PET-MAD-S 1.6 (machine-learned potential) predicts that TiSiC₂ (P6₃mc) (biaxially strained by +3% in the (0001) plane, cell otherwise fixed) has a lowest optical phonon at the zone centre (negative if imaginary) of 126.8 cm⁻¹.

MACE-MPA-0+D3(BJ) (machine-learned potential) gives CaZrO₃ (I4/mcm) a lowest optical phonon at the zone centre (negative if imaginary) of -175.3 cm⁻¹.

GGA-PBE predicts that Pt₂LaZn (P4/mmm) has a lowest optical phonon at the zone centre (negative if imaginary) of 53.24 cm⁻¹.

r2SCAN meta-GGA predicts that fluorite-type CoSi2 (Fm-3m) (-1.5% biaxial strain in the (111) plane, other dimensions held) has a lowest optical phonon at the zone centre (negative if imaginary) of 356.6 cm⁻¹.

MEAM (force field) predicts that FeCo₂Ni (Pmm2) has a lowest optical phonon at the zone centre (negative if imaginary) of 123.3 cm⁻¹.

PET-MAD-S 1.6 (machine-learned potential) predicts that PbBiScTe₄ (I4̄m2) has a lowest optical phonon at the zone centre (negative if imaginary) of -45.22 cm⁻¹.

MACE-MPA-0 (machine-learned potential) gives GeSi3 (C2) (-3% biaxial strain in the (001) plane) a lowest optical phonon at the zone centre (negative if imaginary) of 82.21 cm⁻¹.

GGA-PBE predicts that Ba₂PbSnO₆ (Fm3̄m) has a lowest optical phonon at the zone centre (negative if imaginary) of -136.4 cm⁻¹.

SevenNet-0 (machine-learned potential) gives SnTiO₂Se (Pmm2) (remark: doubtful: it relaxed to a cell whose proportions differ from the given one's by over 8%) a lowest optical phonon at the zone centre (negative if imaginary) of -121.2 cm⁻¹.

PET-OMat-S (machine-learned potential) predicts that Ti2ZnSn (Pmmm) (at 1.5 GPa) has a lowest optical phonon at the zone centre (negative if imaginary) of 109.2 cm⁻¹.

SevenNet-0 (machine-learned potential) gives AgY₃S₃TeSe (P6̄) a lowest optical phonon at the zone centre (negative if imaginary) of 25.74 cm⁻¹.

SevenNet-l3i5+D3(BJ) (machine-learned potential) gives WSnS₄ (P6̄m2) a lowest optical phonon at the zone centre (negative if imaginary) of 27.87 cm⁻¹.

GGA-PBEsol gives Li6NBr3 (Fm-3m) a lowest optical phonon at the zone centre (negative if imaginary) of -164.8 cm⁻¹.

GGA-PBEsol predicts that Sc₂GaN₃ (I4/mmm) has a lowest optical phonon at the zone centre (negative if imaginary) of 55.41 cm⁻¹.

SevenNet-0 (machine-learned potential) gives ScI3O9 (P63) a lowest optical phonon at the zone centre (negative if imaginary) of 22.61 cm⁻¹.

PET-OMat-S+D3(BJ) (machine-learned potential) predicts that CuPt-ordered Ga2PAs (R3m) has a lowest optical phonon at the zone centre (negative if imaginary) of 62.46 cm⁻¹.

r2SCAN meta-GGA predicts that GeSi2N4 (Imma) (+1.6% biaxial strain in the (001) plane) has a lowest optical phonon at the zone centre (negative if imaginary) of 179.4 cm⁻¹.

GGA-PBEsol predicts that MgZnSe2 (R-3m) (+1% uniaxial strain along [0001]) has a lowest optical phonon at the zone centre (negative if imaginary) of 61.69 cm⁻¹.

GGA-PBE predicts that AlN (P6₃/mmc) (under uniaxial strain of +0.75% in the [112̄0] direction) has a lowest optical phonon at the zone centre (negative if imaginary) of 169.3 cm⁻¹.

GGA-PBEsol gives WC-type NbN (P6̄m2) ((0001) plane strained biaxially by +2.25%) a lowest optical phonon at the zone centre (negative if imaginary) of 495.0 cm⁻¹.

MACE-MPA-0 (machine-learned potential) predicts that Co₄NbZrSi₄ (C2/m) has a lowest optical phonon at the zone centre (negative if imaginary) of 106.6 cm⁻¹.

PET-OMat-S (machine-learned potential) predicts that Mg2PbBiBr3 (P4/mmm) has a lowest optical phonon at the zone centre (negative if imaginary) of -127.2 cm⁻¹.

r2SCAN meta-GGA predicts that LiPd₂Sn (Fm3̄m) has a lowest optical phonon at the zone centre (negative if imaginary) of 111.3 cm⁻¹.

r2SCAN meta-GGA predicts that tetragonal SrC2 (I4/mmm) (-3% uniaxial strain along [110]) has a lowest optical phonon at the zone centre (negative if imaginary) of 183.6 cm⁻¹.